loss of one O atom from adsorbed HCHO to the Ru(0001) surface, leaving CH2* and O*, at a CO precoverage of 9.8 per nm², surface cell area 1.02 nm² | rev-vdW-DF2 | C-O distance in the transition state (breaking bond) 1.98 Å | magnitude of the transition state's imaginary frequency (rigid slab) 368 cm-1 | net Bader charge on the adsorbate in the transition state -0.71 e | zero-point correction to the forward barrier -0.07 eV
W_Al in NiAl(100) (Al termination, depth 5.7 Å) | BEEF-vdW on rescaled rev-vdW-DF2 geometries (remark: the same calculation in rev-vdW-DF2 missed its lab check on pure metals; the clean slab may be magnetic) | substitution energy (W taken from solid W, Al returned to solid Al) 2.55 eV